Simulation summary

Task: estimate the HSE result for Ag2ZnScF7 (Imm2).
Answer: computed smallest direct gap 4.06 eV

Q: What does HSE give for Ba3Ti2O7 (Fmm2, no. 42)?
A: The computed smallest direct gap is 4.03 eV.

Q: What does HSE give for Ag2MgSiS4 (I-42m, no. 121)?
A: The computed smallest direct gap is 2.76 eV.

Q: What does HSE06+D3 give for GaAlSb2 (R3m, no. 160)?
A: The computed smallest direct gap is 1.21 eV, the computed band gap in the presence of spin-orbit coupling is 0.98 eV, the D_calc is 5.07 g/cc and the E_compound − E_competing phases is 4 meV atom⁻¹.

Q: What does HSE give for Tl2SiS3 (P-1, no. 2)?
A: The computed smallest direct gap is 2.77 eV and the computed band gap in the presence of spin-orbit coupling is 2.52 eV.
As measured, it has a band gap of 2.6 eV.

Q: What does HSE give for KLiMgTe2 (I-4m2)?
A: The computed smallest direct gap is 3.17 eV and the computed band gap in the presence of spin-orbit coupling is 2.86 eV.

Q: What does HSE give for Mg3TeSe2 (P-3m1, no. 164)?
A: The computed smallest direct gap is 2.15 eV.

Task: estimate the HSE result for double perovskite Ba2YBiO6.
Answer: computed smallest direct gap 3.97 eV